rev-vdW-DF2 with HSE06 band edges predicts that Hf on B's site in Al7BN8 (Cm) (an ordered alloy, with the pure elements as reservoirs) (remark: not converged with the cell's size; not checked against measurements) has a formation energy with the Fermi level at midgap of -2.03 eV and a preferred defect charge q with the electron chemical potential at mid-gap of 1 e.

rev-vdW-DF2 with HSE06 band edges gives a La dopant on a Ga site in gallium(III) nitride (with the pure elements as reservoirs) (remark: not converged with the cell's size; not checked against measurements) a formation energy with the Fermi level at midgap of 0.63 eV and a preferred defect charge q with the electron chemical potential at mid-gap of 0.00 e.

r2SCAN with HSE06 band edges gives a K dopant on a Ge site in zinc-blende GeSi (with the pure elements as reservoirs) (remark: not converged with the cell's size; not checked against measurements) a formation energy with the Fermi level at midgap of 4.75 eV and a preferred defect charge q with the electron chemical potential at mid-gap of -1 e.

r2SCAN with HSE06 band edges gives a Hf dopant on a Ti site in cubic strontium titanium oxide (Pm-3m, cubic) (with the pure elements as reservoirs) (remark: not checked against measurements) a formation energy with the Fermi level at midgap of -0.62 eV and a preferred defect charge q with the electron chemical potential at mid-gap of 0.00 e.

HSE06 gives an Au dopant on a Zn site in zinc telluride (with the pure elements as reservoirs) (remark: not checked against measurements) a formation energy with the Fermi level at midgap of 1.15 eV, a preferred defect charge q with the electron chemical potential at mid-gap of -1 e, a formation energy E_f of the defect with charge 0 for a Fermi level at the top of the valence band of 1.90 eV and a formation energy E_f of the defect with charge -1 for a Fermi level at the top of the valence band of 2.31 eV.

HSE06 gives In on Zr's site in ZrO2 (Pca21) (with the pure elements as reservoirs) (remark: a hybrid suits this metal reservoir poorly; not checked against measurements) a formation energy with the Fermi level at midgap of 6.33 eV, a preferred defect charge q with the electron chemical potential at mid-gap of -1 e, a formation energy E_f of the defect with charge +1 for a Fermi level at the top of the valence band of 7.22 eV and a formation energy E_f of the defect with charge -1 for a Fermi level at the top of the valence band of 9.10 eV.

r2SCAN with HSE06 band edges predicts that a Sn dopant on a Zn site in zinc(II) oxide (with the pure elements as reservoirs) (remark: not checked against measurements) has a formation energy with the Fermi level at midgap of -0.25 eV and a preferred defect charge q with the electron chemical potential at mid-gap of 2 e.

r2SCAN+rVV10 with HSE06 band edges gives Ga on W's site in 2H-WSe2 (P63/mmc) (with the pure elements as reservoirs) (remark: not checked against measurements) a formation energy with the Fermi level at midgap of 3.46 eV and a preferred defect charge q with the electron chemical potential at mid-gap of -1 e.

HSE06 gives a Bi dopant on a Zr site in monoclinic HZO (P21, monoclinic) (an ordered alloy, with the pure elements as reservoirs) (remark: a hybrid suits this metal reservoir poorly; not checked against measurements) a formation energy with the Fermi level at midgap of 8.04 eV, a preferred defect charge q with the electron chemical potential at mid-gap of -1 e, a formation energy E_f of the defect with charge +1 for a Fermi level at the top of the valence band of 6.94 eV and a formation energy E_f of the defect with charge -1 for a Fermi level at the top of the valence band of 10.92 eV.

r2SCAN with HSE06 band edges gives Ru on Y's site in cubic Y2O3 (Ia-3) (on the 8a site with 6 O neighbours at a mean 2.28 Å, in the growth that favours it most, with chemical potentials relative to the elements of 0 eV for Ru and -6.8 eV for Y) (remark: not checked against measurements) a formation energy with the Fermi level at midgap of 1.36 eV.

rev-vdW-DF2 with HSE06 band edges gives an In dopant on a Ge site in tetragonal Ge1 Si3 (P-4m2, tetragonal) (an ordered alloy, with the pure elements as reservoirs) (remark: not checked against measurements) a formation energy with the Fermi level at midgap of 1.40 eV and a preferred defect charge q with the electron chemical potential at mid-gap of -1 e.

r2SCAN with HSE06 band edges gives an interstitial Mg atom in gallium(III) phosphide (with the pure elements as reservoirs) (remark: a lower state may be missing; not checked against measurements) a formation energy with the Fermi level at midgap of 1.94 eV and a preferred defect charge q with the electron chemical potential at mid-gap of 2 e.

rev-vdW-DF2 with HSE06 band edges gives Sc on C's site in 3C-SiC (F-43m) (with the pure elements as reservoirs) (remark: not converged with the cell's size; not checked against measurements) a formation energy with the Fermi level at midgap of 6.93 eV and a preferred defect charge q with the electron chemical potential at mid-gap of 1 e.

HSE06 predicts that an interstitial Ni atom in FeSi-type ruthenium monosilicide (with the pure elements as reservoirs) (remark: an unsure finite-size correction; a lower state may be missing; a hybrid suits this metal reservoir poorly; not checked against measurements) has a formation energy with the Fermi level at midgap of 2.88 eV, a preferred defect charge q with the electron chemical potential at mid-gap of 0.00 e, a formation energy E_f of the defect with charge 0 for a Fermi level at the top of the valence band of 2.88 eV, a formation energy E_f of the defect with charge -1 for a Fermi level at the top of the valence band of 3.34 eV and a formation energy E_f of the defect with charge -2 for a Fermi level at the top of the valence band of 3.90 eV.

r2SCAN with HSE06 band edges gives an interstitial W atom in zinc-blende aluminium phosphide (with the pure elements as reservoirs) (remark: a lower state may be missing; not checked against measurements) a formation energy with the Fermi level at midgap of 3.86 eV and a preferred defect charge q with the electron chemical potential at mid-gap of 1 e.

HSE06 predicts that an interstitial H atom in anatase titania (I41/amd, tetragonal) (with the pure elements as reservoirs) (remark: not checked against measurements) has a formation energy with the Fermi level at midgap of -1.44 eV, a preferred defect charge q with the electron chemical potential at mid-gap of 1 e and a formation energy E_f of the defect with charge +1 for a Fermi level at the top of the valence band of -3.28 eV.

HSE06 gives an Au dopant on an Al site in CuAu-ordered GaAlAs2 (an ordered alloy, with the pure elements as reservoirs) (remark: not checked against measurements) a formation energy with the Fermi level at midgap of 2.68 eV, a preferred defect charge q with the electron chemical potential at mid-gap of -1 e, a formation energy E_f of the defect with charge +1 for a Fermi level at the top of the valence band of 2.90 eV, a formation energy E_f of the defect with charge 0 for a Fermi level at the top of the valence band of 3.05 eV, a formation energy E_f of the defect with charge -1 for a Fermi level at the top of the valence band of 3.60 eV and a formation energy E_f of the defect with charge -2 for a Fermi level at the top of the valence band of 4.58 eV.

r2SCAN with HSE06 band edges gives a W dopant on an In site in rhombohedral indium gallium zinc oxide (R3m, rhombohedral) (with the pure elements as reservoirs) (remark: not checked against measurements) a formation energy with the Fermi level at midgap of -2.00 eV and a preferred defect charge q with the electron chemical potential at mid-gap of 3 e.

HSE06 predicts that a W dopant on a Li site in ferroelectric LN (with the pure elements as reservoirs) (remark: an unsure finite-size correction; a hybrid suits this metal reservoir poorly; not checked against measurements) has a formation energy with the Fermi level at midgap of -1.50 eV, a preferred defect charge q with the electron chemical potential at mid-gap of 5 e and a formation energy E_f of the defect with charge +5 for a Fermi level at the top of the valence band of -14.58 eV.

HSE06 predicts that an interstitial Ar atom in magnesia (with the pure elements as reservoirs) (remark: a lower state may be missing; not checked against measurements) has a formation energy with the Fermi level at midgap of 12.55 eV, a preferred defect charge q with the electron chemical potential at mid-gap of 0.00 e and a formation energy E_f of the defect with charge 0 for a Fermi level at the top of the valence band of 12.55 eV.

rev-vdW-DF2 with HSE06 band edges predicts that a Re dopant on a Mo site in 2H-molybdenum diselenide (with the pure elements as reservoirs) (remark: not checked against measurements) has a formation energy with the Fermi level at midgap of 1.43 eV and a preferred defect charge q with the electron chemical potential at mid-gap of 1 e.

HSE06 predicts that an interstitial W atom in 2H-molybdenum(IV) sulfide (P63/mmc, hexagonal) (with the pure elements as reservoirs) (remark: a lower state may be missing; a hybrid suits this metal reservoir poorly; not checked against measurements) has a formation energy with the Fermi level at midgap of 5.19 eV, a preferred defect charge q with the electron chemical potential at mid-gap of 2 e, a formation energy E_f of the defect with charge +3 for a Fermi level at the top of the valence band of 3.36 eV, a formation energy E_f of the defect with charge +2 for a Fermi level at the top of the valence band of 3.74 eV, a formation energy E_f of the defect with charge +1 for a Fermi level at the top of the valence band of 4.53 eV and a formation energy E_f of the defect with charge 0 for a Fermi level at the top of the valence band of 5.52 eV.

rev-vdW-DF2 with HSE06 band edges gives a Sn dopant on a Se site in monoclinic arsenic(III) selenide (C2/m, monoclinic) (on the 4i site with 3 As neighbours at a mean 2.64 Å, with the pure elements as reservoirs) (remark: not checked against measurements) a formation energy with the Fermi level at midgap of 1.12 eV and a preferred defect charge q with the electron chemical potential at mid-gap of 0.00 e.

HSE06 predicts that a Bi dopant on a Si site in β-molybdenum disilicide (with the pure elements as reservoirs) (remark: an unsure finite-size correction; not checked against measurements) has a formation energy with the Fermi level at midgap of 4.70 eV, a preferred defect charge q with the electron chemical potential at mid-gap of 1 e, a formation energy E_f of the defect with charge +1 for a Fermi level at the top of the valence band of 4.43 eV and a formation energy E_f of the defect with charge 0 for a Fermi level at the top of the valence band of 4.93 eV.